DFT results

* β-Ga2O3 [#12], pair made of N replacing O and Ti replacing Ga, charge 0, on the O site with 3 Ga at 1.84 to 1.94 Å and the Ga site with 6 O at 1.94 to 2.07 Å, atom: Ti with 1 N at 1.80 Å and 5 O at 1.95 to 2.17 Å, part of the defect: r2SCAN net Bader charge on Ti in the ground state 2.23 e
* (0001)-oriented β-Si3N4 with surface concentrations of 6.0 × 10¹⁴ NH2/cm² and 6.0 × 10¹⁴ NH/cm², Ti atom (in a molecule with no bond to the surface; bonded to 4 N) of intact adsorbed Ti(NMe2)4, at a coverage of 0.67/nm²: r2SCAN on r2SCAN+rVV10 geometries Ti Bader charge (ground state) 2.02 e, Bader atomic charge q(Ti) in the core-hole final state, hole charge counted 1.74 e, gain in QTAIM electron population of the adsorbate due to the core hole (exaggerates the charge transfer) 0.07
* Mo [#229], cleavage fracture on a (100) plane decorated with Ti_Mo substitutional defects, Ti in the uncleaved crystal, Ti areal density 2.52 nm⁻², i.e. 1 per 4 primitive 2D cells, uncharged cell, interlayer spacing 1.58 Å at the cut: r2SCAN (remark: r2SCAN probably overstates the clean faces' magnetism) net Bader charge of titanium 1.16 e, minimum Ti-Mo distance 2.739 Å, out-of-plane expansion at the sheet 0.00 Å
* clean anatase TiO2(101) surface, surface Ti atom (bonded to 5 O, and to Cl of the adsorbate; 0.8 Å below the adsorbate-free surface's top heavy atom; one of 3 alike) beside intact adsorbed ZrCl4, at a coverage of 0.86/nm²: r2SCAN on r2SCAN+rVV10 geometries Ti Bader charge (ground state) 2.28 e, range (max − min) of Ti 2p3/2 shifts over like atoms in the initial-state approximation 0.15 eV
* bare Pd(111), Ti atom (in C6H18N3Ti; bonded to 3 N, and to 3 Pd of the surface) of the adsorbed product of the step Ti(NMe2)4 → Ti(NMe2)3* + NMe2*, coverage 0.95 per nm²: r2SCAN on r2SCAN+rVV10 geometries (remark: the product may have lower forms) Ti Bader charge (ground state) 1.86 e, Bader atomic charge q(Ti) in the core-hole final state, hole charge counted 1.51 e, gain in QTAIM electron population of the adsorbate due to the core hole (exaggerates the charge transfer) 1.13
* clean C54-TiSi2(001), surface Ti atom (bonded to 8 Si, and to Cl of the adsorbate; 0.1 Å above the adsorbate-free surface's top heavy atom; one of 2 alike) beside reacted SOCl2 (split into S (on Si and Ti), O (on Si and Ti) and 2 × Cl (on Ti)), at a coverage of 0.64/nm²: r2SCAN on r2SCAN+rVV10 geometries (remark: the thin slab distorts; the surface is metastable, as it has a lower form; other products may be lower) Ti Bader charge (ground state) 1.39 e, Bader atomic charge q(Ti) in the core-hole final state, hole charge counted 0.98 e, range (max − min) of Ti 2p3/2 shifts over like atoms in the initial-state approximation 0.11 eV
* pristine titanium (0001) substrate, surface Ti atom (bonded to 9 Ti, and to Cl of the adsorbate; 0.1 Å below the adsorbate-free surface's top heavy atom; one of 4 alike) beside reacted HfCl4 (split into Cl2Hf (on Ti) and 2 × Cl (on Ti)), at a coverage of 0.84/nm²: r2SCAN on r2SCAN+rVV10 geometries (remark: other products may be lower) Ti Bader charge (ground state) 0.09 e, Bader atomic charge q(Ti) in the core-hole final state, hole charge counted -0.53 e, range (max − min) of Ti 2p3/2 shifts over like atoms in the initial-state approximation 0.07 eV
* amorphous Al2O3 sandwiched between TiN(001) electrodes, Ti atom (bonded to 5 N at 2.02 to 2.21 Å; 2.2 Å from the defect's centre; in the electrode's outer plane) at an O vacancy (2.2 Å into the amorphous Al2O3 from the electrode's outer plane) in a stack: r2SCAN (remark: one small model of the interface; the stack has a lower, rebuilt form) Ti Bader charge (ground state) 1.79 e